* Ge37Te30S19Se14 glass: r²SCAN (remark: a learned potential made the glass) static dielectric constant 15.079
* As24Sb7Se69 glass: r²SCAN+rVV10 (remark: a learned potential made the glass) static dielectric constant 15.8
* Si0.84B0.16O0.364N1.037 glass: r²SCAN (remark: a learned potential made the glass) static dielectric constant 7.070
* 51SiO2-49MgO glass (mol%): r²SCAN (remark: a learned potential made the glass) static dielectric constant 6.978
* amorphous Zn53Sn28Ga19 oxide: r²SCAN (remark: a learned potential made the glass) static dielectric constant 13.016
* 87ZnO·13In2O3 glass: r²SCAN (remark: a learned potential made the glass) static dielectric constant 12.792
* 82.4SiO2-17.6La2O3 glass (mol%): r²SCAN (remark: a learned potential made the glass) static dielectric constant 9.552
* amorphous As40Ge18Se42: r²SCAN (remark: a learned potential made the glass) static dielectric constant 11.696
* Ge14Sb11Te75 glass: r²SCAN (remark: a learned potential made the glass) static dielectric constant 37.869
* 59.2SiO2-27.5Al2O3-13.4B2O3 glass (mol%): r²SCAN (remark: a learned potential made the glass) static dielectric constant 5.038
* Si0.87Al0.13O1.456N0.32 glass: r²SCAN (remark: a learned potential made the glass) static dielectric constant 5.037
* Ge48Te37S15 glass: r²SCAN (remark: a learned potential made the glass) static dielectric constant 28.588